Calculated properties

LiMg14Ti (Amm2) was studied in PBE, where its density of states within about 0.4 eV of the Fermi level equals 0.564 states/eV per atom, its spin polarisation near the Fermi level equals 4.25 % and its largest spin moment on one atom equals 0.694 μB.